potassium tetrafluoropalladate(II) (C2/m), at 300 K
functional: r2SCAN
ω at 50% κ<sub>ph</sub> accumulation: 46 1/cm
ω at 90% κ<sub>ph</sub> accumulation: 142 1/cm

CsGaH<sub>4</sub> (Pnma)
functional: r2SCAN
ε(0): 5.6